Computed values

Formula; Space group; Method; Result
La2P4Pd3; P-4m2; DFT (r2SCAN); "avg. Bader vol. (La) 20.5 Å3; avg. Bader vol. (Pd) 17.6 Å3; avg. Bader vol. (P) 19.2 Å3"
Mg6O8Ti; Fm-3m; DFT (r2SCAN); "avg. Bader vol. (Mg) 4.6 Å3; avg. Bader vol. (Ti) 6.4 Å3; avg. Bader vol. (O) 14.5 Å3"
CaNiP2Rh; I-4m2; DFT (r2SCAN); "avg. Bader vol. (Ca) 12.0 Å3; avg. Bader vol. (Ni) 12.1 Å3; avg. Bader vol. (Rh) 16.9 Å3; avg. Bader vol. (P) 16.8 Å3"
AlAu2Sc; Fm-3m; DFT (r2SCAN); "avg. Bader vol. (Sc) 10.2 Å3; avg. Bader vol. (Au) 25.0 Å3; avg. Bader vol. (Al) 9.9 Å3"
GaGdO3; Pnma; DFT (r2SCAN); "avg. Bader vol. (Gd) 13.8 Å3; avg. Bader vol. (Ga) 6.8 Å3; avg. Bader vol. (O) 11.8 Å3"
Rb3BiSc2Se6; C2/m; r2SCAN+rVV10; "avg. Bader vol. (Rb) 27.7 Å3; avg. Bader vol. (Bi) 23.4 Å3; avg. Bader vol. (Sc) 11.2 Å3; avg. Bader vol. (Se) 35.8 Å3"
CaO9P2Sb2; Pnma; DFT (r2SCAN); "avg. Bader vol. (Ca) 12.8 Å3; avg. Bader vol. (Sb) 17.1 Å3; avg. Bader vol. (P) 2.8 Å3; avg. Bader vol. (O) 15.3 Å3"
AgCa2Sn8; P4/mmm; DFT (r2SCAN); "avg. Bader vol. (Ca) 14.6 Å3; avg. Bader vol. (Ag) 20.9 Å3; avg. Bader vol. (Sn) 30.3 Å3"
Au2F8Sr; Pnnm; DFT (r2SCAN); "avg. Bader vol. (Sr) 17.0 Å3; avg. Bader vol. (Au) 18.7 Å3; avg. Bader vol. (F) 15.6 Å3"
PbAm2O2; I4/mmm; DFT (r2SCAN); "avg. Bader vol. (Pb) 41.9 Å3; avg. Bader vol. (Am) 20.9 Å3; avg. Bader vol. (O) 12.3 Å3"
LaBiMn2O6; Pmc21; r2SCAN+U; "avg. Bader vol. (La) 17.4 Å3; avg. Bader vol. (Bi) 16.7 Å3; avg. Bader vol. (Mn) 7.8 Å3; avg. Bader vol. (O) 12.2 Å3"
PdPt3Zn7; Cmcm; DFT (r2SCAN); "avg. Bader vol. (Pd) 16.6 Å3; avg. Bader vol. (Pt) 19.7 Å3; avg. Bader vol. (Zn) 12.5 Å3"
Al4InSb5; Imm2; r2SCAN+rVV10; "avg. Bader vol. (In) 26.5 Å3; avg. Bader vol. (Al) 10.3 Å3; avg. Bader vol. (Sb) 46.8 Å3"
GeIn2La3; P-3m1; DFT (r2SCAN); "avg. Bader vol. (La) 25.3 Å3; avg. Bader vol. (In) 33.0 Å3; avg. Bader vol. (Ge) 33.4 Å3"
Au2BaGe; I-4m2; DFT (r2SCAN); "avg. Bader vol. (Ba) 26.6 Å3; avg. Bader vol. (Au) 30.6 Å3; avg. Bader vol. (Ge) 19.5 Å3"
In; Fddd; DFT (r2SCAN); avg. Bader vol. (In) 26.4 Å3